- alpha-gallium mononitride, Li_i-Fe_Ga, charge 0, spin 2, about Cs symmetry, nucleus: Fe with 4 N at 1.97 to 2.15 Å and 1 Li at 2.33 Å, part of the defect and with the most spin: DD-PBE0 on HSE06 geometries (remark: transition-metal guests' couplings missed their lab check; the orbital term is left out, and may be large) isotropic ⁵⁷Fe hyperfine coupling a -10.9 MHz, axial ⁵⁷Fe hyperfine coupling b (A∥ = a + 2b) 5.66 MHz
- MgO in Fm-3m, Fe on Mg's site, charge +2, spin 2, about D4h symmetry, nucleus: Fe with 6 O at 1.90 to 2.09 Å, part of the defect and with the most spin: DD-PBE0 on HSE06 geometries (remark: transition-metal guests' couplings missed their lab check; the orbital term is left out, and may be large) isotropic ⁵⁷Fe hyperfine coupling a -16.5 MHz, axial ⁵⁷Fe hyperfine coupling b (A∥ = a + 2b) 2.93 MHz
- β-gallium sesquioxide in C2/m, Ge_Ga-Fe_Ga, charge 0, spin 2, on the Ga site with 4 O at a mean 1.84 Å and the Ga site with 6 O at a mean 2.00 Å, about C1 symmetry, nucleus: Fe with 6 O at 2.00 to 2.20 Å, part of the defect and with the most spin: r²SCAN on HSE06 geometries (remark: transition-metal guests' couplings missed their lab check; the orbital term is left out, and may be large) isotropic ⁵⁷Fe hyperfine coupling a -18.1 MHz, axial ⁵⁷Fe hyperfine coupling b (A∥ = a + 2b) 5.21 MHz